Simulation summary

Crystal; Space group; Theory; Result
Th3Ni2PtP4; I-42d; hybrid DFT (HSE06); theoretical least direct gap 1.52 eV
SrZr2SnS6; Pmc21; GW (G₀W₀@r2SCAN); theoretical band gap 1.74 eV